SrNi10P6 in Pnma, interstitial H
functional: DFT-r2SCAN
binding energy of one added H atom: -0.70 eV
volume that one added H atom takes up: 2.4 Å³
change of the cell's net moment with one H atom added: 0.00 μB

tetragonal Mo₂Si in I4/mcm, hydrogen in an interstitial position
functional: DFT-r2SCAN
binding energy of one added H atom: 0.09 eV
volume that one added H atom takes up: 2.6 Å³
change of the cell's net moment with one H atom added: 0.00 μB

Ca2Hf7O16 in R-3, interstitial H
functional: DFT-r2SCAN
binding energy of one added H atom: -2.01 eV
volume that one added H atom takes up: 1.1 Å³
change of the cell's net moment with one H atom added: 1 μB

orthorhombic Y₂Co₃Al₉ in Cmcm, hydrogen in an interstitial position
functional: DFT-r2SCAN
binding energy of one added H atom: 0.39 eV
volume that one added H atom takes up: 0.7 Å³
change of the cell's net moment with one H atom added: 0.00 μB

orthorhombic Pd₅Al₂Si in Pbam, hydrogen in an interstitial position
functional: DFT-r2SCAN
binding energy of one added H atom: -0.85 eV
volume that one added H atom takes up: 6.4 Å³
change of the cell's net moment with one H atom added: 0.00 μB

tetragonal PrCd₂Sb in P4/mmm, hydrogen in an interstitial position
functional: r2SCAN+rVV10
remark: 4f moments left out
binding energy of one added H atom: -0.24 eV
volume that one added H atom takes up: 1.2 Å³
change of the cell's net moment with one H atom added: 0.00 μB

Mo3Cr22Ni50 in P1, interstitial H
functional: DFT-r2SCAN
binding energy of one added H atom: 0.01 eV
volume that one added H atom takes up: 2.8 Å³
change of the cell's net moment with one H atom added: 0.11 μB

hexagonal LuPdAl in P6̄2m, hydrogen in an interstitial position
functional: DFT-r2SCAN
binding energy of one added H atom: 0.48 eV
volume that one added H atom takes up: 2.4 Å³
change of the cell's net moment with one H atom added: 0.00 μB

orthorhombic TiTaSi in Fddd, hydrogen in an interstitial position
functional: DFT-r2SCAN
binding energy of one added H atom: 0.42 eV
volume that one added H atom takes up: 1.8 Å³
change of the cell's net moment with one H atom added: 0.00 μB

orthorhombic Y₂Sc₃Pd₄Si₆ in Immm, hydrogen in an interstitial position
functional: DFT-r2SCAN
binding energy of one added H atom: -0.08 eV
volume that one added H atom takes up: 0.6 Å³
change of the cell's net moment with one H atom added: 0.00 μB

wurtzite AlN in P6₃mc, hydrogen in an interstitial position
functional: DFT-r2SCAN
binding energy of one added H atom: -2.97 eV
volume that one added H atom takes up: 2.3 Å³
change of the cell's net moment with one H atom added: 1 μB

orthorhombic Zr₃GaO in Cmcm, hydrogen in an interstitial position
functional: DFT (LDA)
binding energy of one added H atom: 0.94 eV
volume that one added H atom takes up: 1.3 Å³
change of the cell's net moment with one H atom added: 0.00 μB

trigonal Ca₂GdO₃ in P3̄m1, hydrogen in an interstitial position
functional: DFT-r2SCAN
binding energy of one added H atom: 0.07 eV
volume that one added H atom takes up: 5.9 Å³
change of the cell's net moment with one H atom added: 0.24 μB

orthorhombic Sc₃Ge₄ in Cmcm, hydrogen in an interstitial position
functional: DFT-r2SCAN
binding energy of one added H atom: -0.15 eV
volume that one added H atom takes up: 0.6 Å³
change of the cell's net moment with one H atom added: 0.00 μB

hexagonal TbPdTl in P6̄2m, hydrogen in an interstitial position
functional: BEEF-vdW
remark: 4f moments left out
binding energy of one added H atom: 0.11 eV
volume that one added H atom takes up: 4.0 Å³
change of the cell's net moment with one H atom added: 0.00 μB

orthorhombic Pd₉Si₂ in Pnma, hydrogen in an interstitial position
functional: DFT-r2SCAN
binding energy of one added H atom: 0.07 eV
volume that one added H atom takes up: 2.7 Å³
change of the cell's net moment with one H atom added: 0.00 μB